Task: estimate the DFT-PBEsol result for the band of the symmetric As-H stretch of AsH2 bonded to Si (mixed with the Si-H stretch of SiH bonded to three Si; one mode per cell) at the reacting site after the step AsH3(g) → AsH2* + H* (at two bonded surface atoms (bare Si and bare Si)) on otherwise H-covered Si(110) (1.3 nm² cell) (remark: not checked against measurements; the product may have lower forms).
Answer: IR intensity per cell from the dynamic dipole normal to the surface 3.4 km/mol

Task: estimate the DFT-PBEsol result for the band of the rock of CH3 bonded to Si (mixed with the motion of the slab's own bonds; the 3rd highest in wavenumber of 3 such; one mode per cell) at the reacting site before the step O-SiMe3* + AlCl3 → O-AlCl2* + SiMe3Cl (earlier: SiMe3(NMe2) binds at O-H and loses NMe2 as HNMe2) on low-cristobalite SiO2(101) (single-silanol coverage: 4.9 nm⁻²) (1.6 nm² per periodic cell) (remark: not checked against measurements; less sure, as it couples to atoms that were held).
Answer: IR intensity per cell from the dynamic dipole normal to the surface 0.6 km/mol